According to r2SCAN, YbMgGa4 (P-6m2, hexagonal) has a phonon energy at which the cumulative resistivity at 77 K reaches 50% of its total of 12 meV.
According to r2SCAN, Ti3NbN4 (Pm-3m, cubic) has a phonon energy at which the cumulative resistivity at 77 K reaches 50% of its total of 17 meV.
According to r2SCAN, La2RhIrB2N2 (P-4m2, tetragonal) has a phonon energy at which the cumulative resistivity at 77 K reaches 50% of its total of 14 meV.
According to PBEsol+SOC, PdPtAuIn (Pmmm, orthorhombic) has a phonon energy at which the cumulative resistivity at 77 K reaches 50% of its total of 10 meV.
At the r2SCAN level, YB4 (P4/mbm, tetragonal) shows a phonon energy at which the cumulative resistivity at 77 K reaches 50% of its total of 18 meV.
According to r2SCAN, HoNi4As2 (P42/mnm, tetragonal) has a phonon energy at which the cumulative resistivity at 77 K reaches 50% of its total of 16 meV.
At the r2SCAN level, Pr3TiSb5 (P63/mcm, hexagonal) shows a phonon energy at which the cumulative resistivity at 77 K reaches 50% of its total of 10 meV.
At the PBEsol+SOC level, Hf4Al3 (P6/mmm, hexagonal) shows a phonon energy at which the cumulative resistivity at 77 K reaches 50% of its total of 13 meV.
According to r2SCAN, YNiC (P42/mmc, tetragonal) has a phonon energy at which the cumulative resistivity at 77 K reaches 50% of its total of 17 meV.
At the r2SCAN level, Nb7Ru (I4/mmm, tetragonal) shows a phonon energy at which the cumulative resistivity at 77 K reaches 50% of its total of 19 meV.
At the r2SCAN level, CaMgAg (Pnma, orthorhombic) shows a phonon energy at which the cumulative resistivity at 77 K reaches 50% of its total of 9.4 meV.
At the PBEsol+SOC level, Ti2SnC MAX phase shows a phonon energy at which the cumulative resistivity at 77 K reaches 50% of its total of 17 meV.
At the r2SCAN level, alpha-MoB shows a phonon energy at which the cumulative resistivity at 77 K reaches 50% of its total of 25 meV.
According to PBEsol+SOC, ZrPtGa (P-62c, hexagonal) has a phonon energy at which the cumulative resistivity at 77 K reaches 50% of its total of 11 meV.
According to r2SCAN, LaOsGe3 (I4mm, tetragonal) has a phonon energy at which the cumulative resistivity at 77 K reaches 50% of its total of 12 meV.
At the PBEsol+SOC level, ScHfN2 (P4/mmm, tetragonal) shows a phonon energy at which the cumulative resistivity at 77 K reaches 50% of its total of 18 meV.
According to PBEsol+SOC, HfCu2P2 (P-3m1, trigonal) has a phonon energy at which the cumulative resistivity at 77 K reaches 50% of its total of 14 meV.
According to r2SCAN, Ta2GaC MAX phase has a phonon energy at which the cumulative resistivity at 77 K reaches 50% of its total of 15 meV.
At the PBEsol+SOC level, orthorhombic WP2 shows a phonon energy at which the cumulative resistivity at 77 K reaches 50% of its total of 19 meV.
According to PBEsol+SOC, YAu (Cmcm, orthorhombic) has a phonon energy at which the cumulative resistivity at 77 K reaches 50% of its total of 9.5 meV.
At the r2SCAN level, GaAl2C (P63/mmc, hexagonal) shows a phonon energy at which the cumulative resistivity at 77 K reaches 50% of its total of 8.2 meV.
At the PBEsol+SOC level, RhPtZn2 (Fm-3m, cubic) shows a phonon energy at which the cumulative resistivity at 77 K reaches 50% of its total of 13 meV.
At the PBEsol+SOC level, RhIrAl2 (Fm-3m, cubic) shows a phonon energy at which the cumulative resistivity at 77 K reaches 50% of its total of 16 meV.
At the r2SCAN level, Heusler Cu2TiIn (Fm-3m) shows a phonon energy at which the cumulative resistivity at 77 K reaches 50% of its total of 11 meV.